First-principles data

[r²SCAN ΔSCF] CdTe, point defect Te_{i}, charge 0, atom: Te with 1 Te at 2.75 Å and 2 Cd at 2.77 to 2.87 Å, part of the defect (remark: such values missed their lab check, which had only other elements): Te 3d core-level binding energy shift from the defect-free crystal = -0.23 eV, initial-state Te 3d binding-energy shift with respect to the pristine crystal = -0.21 eV, final-state relaxation contribution to the Te 3d BE shift from the perfect-lattice value = -0.02 eV